Simulation summary

compound  space group  case  method  remark  specific surface energy [J/m2]
(11-20) Cu3S4 surface  P63/m  -  r2SCAN  -  0.06
(201) TaGa2Si surface  Cmmm  -  PBEsol  perhaps lowered by a distortion  0.83
(001) RbBa2Sr2Ca2H5S4 surface  Ccce  -  r2SCAN  -  0.42
HfCoGe  Pnma  (101) surface  r2SCAN  -  1.91
(425) Mg5InAl9Te20 surface  P1  -  r2SCAN+rVV10  -  0.56
(10-2) HfNb8WC8H2 surface  Cm  -  r2SCAN  -  1.79
(111) Hf3TaOs2N surface  Fd-3m  -  r2SCAN  -  2.65
(001) Mo2NiPt surface  Pmma  spin-unpolarized  r2SCAN  -  2.30
(001) NiRu surface  Pmmn  -  r2SCAN  -  2.64
(112) Ga2GeS surface  P-4m2  -  r2SCAN  -  0.59
(100) Ba2AgInTe3 surface  Cmce  -  r2SCAN+rVV10  perhaps lowered by a distortion  0.38
(111) NiGaSi surface  F-43m  spin-unpolarized  r2SCAN  -  1.38